Calculated properties

- PtAl2 in Fm-3m, Fe migration by the vacancy mechanism, on Al's site, paired with a vacancy of Al: r2SCAN Bader charge of Fe (at the transition state) 0.61 e, magnetic moment of Fe (at the transition state) 3.14 μB, relaxation volume (at the transition state) -4.9 Å³, shortest Fe-Pt distance (at the transition state) 2.52 Å, shortest Fe-Al distance (at the transition state) 2.83 Å
- Mo2C in Pbcn, Fe migration by the vacancy mechanism, on Mo's site, paired with a vacancy of Mo, axes a < c < b: r2SCAN Bader charge of Fe (in the lowest state) 0.65 e, magnetic moment of Fe (in the lowest state) 2.55 μB, relaxation volume (in the lowest state) -7.1 Å³, shortest Fe-C distance (in the lowest state) 1.99 Å
- Ta₂C in P-3m1, #164, diffusion of interstitial Fe: r2SCAN Bader charge of Fe (in the lowest state) -1.34 e, magnetic moment of Fe (in the lowest state) 1.78 μB, relaxation volume (in the lowest state) 15.0 Å³, shortest Fe-Ta distance (in the lowest state) 2.33 Å, shortest Fe-C distance (in the lowest state) 2.48 Å